According to DFT-LDA, the (010) Sn$_3$SeTe$_2$ surface (space group C2/m, #12) (13.1 Å thick film) has a surface energy σ of 0.38 J/m².